{"formula": "Zn7SnS4Se4", "sg": "#65", "xc": "PBEsol", "density [g/cm³]": 5.917, "mean distance to the nearest neighbour [Å]": 2.570, "lattice constant a [Å]": 7.400, "lattice constant b [Å]": 14.82, "lattice constant c [Å]": 5.223, "mean distance from the Zn site to its 6 nearest neighbours [Å]": 2.606}
{"formula": "Hf5NbN6", "sg": "#12", "case": "(001) in-plane biaxial strain of +0.75%", "xc": "PBE", "longest distance from Nb to its first shell of neighbours [Å]": 2.332, "strain normal to the (001) plane [%]": -0.588}